Relaxed structures from a DFT study of C at the Σ5 (210)[001] symmetric tilt grain boundary in fcc Au

They can include metastable forms and reference structures, such as a clean host or a free molecule. Learned potentials proposed many of the starting structures, and made any amorphous part.

A slab (Au116C), relaxed in r2SCAN with the first 14 atoms held:
117
Lattice="8.249 0 0 0 9.2226 0 0 0 39.73" pbc="T T F"
Au 5.315 1.647 18.042
Au 1.077 1.665 17.986
Au 7.352 6.333 17.99
Au 7.306 3.704 18.808
Au 3.163 5.833 18.756
Au 1.633 8.233 18.85
Au 4.664 8.226 18.871
Au 1.645 3.607 19.847
Au 4.696 3.619 19.857
Au 7.263 8.276 19.896
Au 3.159 1.224 19.983
Au 7.235 1.705 20.655
Au 1.012 6.257 20.672
Au 5.258 6.273 20.717
Au 1.115 0.716 6.388
Au 7.394 2.487 6.97
Au 2.994 2.521 7.146
Au 1.048 7.293 7.23
Au 7.093 9.038 7.638
Au 5.106 4.134 7.677
Au 6.729 6.375 7.744
C 7.253 4.385 7.779
Au 1.147 4.597 7.808
Au 3.26 8.91 7.813
Au 3.364 6.196 8.466
Au 5.183 1.524 8.685
Au 1.07 1.731 9.029
Au 5.291 8.035 9.547
Au 3.19 3.644 9.757
Au 7.356 3.787 9.834
Au 1.141 8.213 9.832
Au 7.234 0.783 10.605
Au 5.248 5.446 10.639
Au 3.235 0.838 10.661
Au 1.196 5.516 10.66
Au 5.279 2.672 11.515
Au 7.303 7.221 11.488
Au 3.254 7.265 11.502
Au 1.136 2.703 11.644
Au 5.268 9.092 12.418
Au 3.222 4.5 12.526
Au 1.114 9.128 12.472
Au 7.314 4.521 12.555
Au 3.221 1.737 13.44
Au 7.298 1.752 13.385
Au 1.138 6.365 13.423
Au 5.27 6.353 13.439
Au 3.206 8.177 14.249
Au 7.312 8.169 14.307
Au 1.15 3.611 14.373
Au 5.248 3.596 14.376
Au 1.073 0.828 15.181
Au 5.313 0.814 15.206
Au 7.316 5.42 15.3
Au 3.2 5.489 15.325
Au 7.306 2.658 16.185
Au 3.211 2.762 16.23
Au 1.17 7.274 16.207
Au 5.227 7.276 16.241
Au 3.182 0.043 16.844
Au 7.319 9.06 17.137
Au 1.222 4.535 17.158
Au 5.157 4.571 17.189
Au 1.154 9.148 21.528
Au 7.26 4.434 21.582
Au 5.121 9.133 21.558
Au 3.146 4.649 21.863
Au 5.173 2.65 22.479
Au 1.095 2.652 22.457
Au 7.273 7.253 22.536
Au 3.122 7.364 22.499
Au 3.132 0.88 23.339
Au 7.268 0.813 23.381
Au 1.027 5.432 23.507
Au 5.258 5.436 23.524
Au 1.082 8.214 24.348
Au 5.198 8.21 24.348
Au 3.14 3.572 24.446
Au 7.268 3.56 24.386
Au 1.091 1.743 25.251
Au 5.194 1.744 25.255
Au 3.142 6.356 25.291
Au 7.273 6.36 25.349
Au 7.266 9.146 26.139
Au 3.145 9.135 26.174
Au 1.071 4.508 26.267
Au 5.223 4.507 26.271
Au 7.275 2.672 27.137
Au 1.109 7.282 27.127
Au 5.187 7.283 27.127
Au 3.148 2.682 27.175
Au 1.09 0.861 28.012
Au 5.212 0.86 28.009
Au 3.152 5.383 28.099
Au 7.274 5.378 28.154
Au 7.276 8.184 28.876
Au 3.15 8.194 28.992
Au 1.104 3.6 29.098
Au 5.202 3.598 29.099
Au 1.102 6.345 29.843
Au 5.199 6.344 29.843
Au 3.153 1.807 29.899
Au 7.278 1.829 29.877
Au 1.032 9.106 30.627
Au 5.271 9.108 30.624
Au 7.277 4.484 31.239
Au 1.8 4.418 31.826
Au 4.509 4.421 31.838
Au 3.155 6.916 31.913
Au 0.415 2.154 32.381
Au 5.89 2.153 32.38
Au 0.396 6.691 32.544
Au 5.912 6.692 32.542
Au 3.153 2.156 32.72
Au 7.278 9.041 32.835
Au 1.792 9.023 33.263
Au 4.513 9.024 33.262

A slab (Au116C), relaxed in r2SCAN with the first 14 atoms held:
117
Lattice="8.249 0 0 0 9.2226 0 0 0 39.73" pbc="T T F"
Au 5.315 1.647 18.042
Au 1.077 1.665 17.986
Au 7.352 6.333 17.99
Au 7.306 3.704 18.808
Au 3.163 5.833 18.756
Au 1.633 8.233 18.85
Au 4.664 8.226 18.871
Au 1.645 3.607 19.847
Au 4.696 3.619 19.857
Au 7.263 8.276 19.896
Au 3.159 1.224 19.983
Au 7.235 1.705 20.655
Au 1.012 6.257 20.672
Au 5.258 6.273 20.717
Au 1.149 0.84 6.389
Au 1.148 7.349 7.022
Au 3.126 2.562 7.163
Au 7.426 2.565 7.176
Au 1.149 4.569 7.734
Au 5.274 4.121 7.795
Au 3.391 6.185 7.833
Au 7.153 6.183 7.828
Au 3.269 8.997 7.833
Au 7.271 8.994 7.815
C 5.273 6.157 8.597
Au 5.272 1.538 8.713
Au 1.152 1.768 9.03
Au 5.277 8.084 9.584
Au 3.163 3.693 9.789
Au 7.375 3.678 9.806
Au 1.145 8.188 9.769
Au 3.271 0.805 10.648
Au 7.268 0.796 10.638
Au 1.141 5.495 10.617
Au 5.273 5.452 10.642
Au 5.26 2.689 11.544
Au 3.195 7.241 11.502
Au 7.345 7.244 11.521
Au 1.155 2.711 11.648
Au 5.268 9.086 12.427
Au 3.224 4.521 12.54
Au 7.312 4.521 12.538
Au 1.136 9.127 12.453
Au 3.218 1.735 13.423
Au 7.31 1.75 13.386
Au 1.14 6.35 13.431
Au 5.268 6.348 13.43
Au 3.211 8.167 14.256
Au 7.316 8.165 14.311
Au 1.147 3.602 14.38
Au 5.257 3.589 14.383
Au 1.079 0.821 15.179
Au 5.313 0.813 15.198
Au 7.317 5.416 15.292
Au 3.203 5.486 15.341
Au 7.309 2.65 16.188
Au 3.209 2.756 16.229
Au 1.167 7.273 16.21
Au 5.23 7.273 16.242
Au 3.185 0.044 16.844
Au 7.317 9.058 17.132
Au 1.221 4.532 17.158
Au 5.159 4.563 17.187
Au 1.154 9.146 21.529
Au 7.26 4.435 21.583
Au 5.119 9.133 21.56
Au 3.146 4.647 21.864
Au 5.172 2.649 22.479
Au 1.093 2.65 22.458
Au 7.273 7.254 22.536
Au 3.123 7.362 22.498
Au 3.13 0.879 23.341
Au 7.269 0.812 23.381
Au 1.028 5.431 23.507
Au 5.258 5.437 23.521
Au 5.197 8.209 24.349
Au 3.139 3.569 24.448
Au 7.267 3.559 24.384
Au 1.082 8.212 24.351
Au 1.091 1.74 25.253
Au 5.195 1.741 25.253
Au 3.142 6.354 25.291
Au 7.274 6.359 25.348
Au 7.267 9.143 26.14
Au 3.145 9.131 26.176
Au 1.071 4.505 26.266
Au 5.224 4.505 26.267
Au 7.275 2.67 27.135
Au 1.11 7.277 27.129
Au 5.188 7.28 27.128
Au 3.15 2.677 27.176
Au 1.091 0.858 28.013
Au 5.213 0.856 28.008
Au 3.152 5.381 28.096
Au 7.275 5.376 28.155
Au 7.277 8.18 28.877
Au 3.15 8.191 28.997
Au 1.104 3.596 29.094
Au 5.205 3.595 29.093
Au 1.105 6.339 29.845
Au 5.197 6.339 29.844
Au 3.154 1.806 29.9
Au 7.279 1.825 29.876
Au 1.03 9.102 30.627
Au 5.274 9.103 30.623
Au 7.276 4.472 31.242
Au 1.797 4.403 31.823
Au 4.506 4.406 31.829
Au 3.152 6.901 31.917
Au 0.411 2.141 32.388
Au 5.888 2.14 32.382
Au 0.394 6.676 32.546
Au 5.909 6.676 32.544
Au 3.15 2.141 32.719
Au 7.275 9.026 32.836
Au 1.789 9.008 33.264
Au 4.51 9.008 33.261
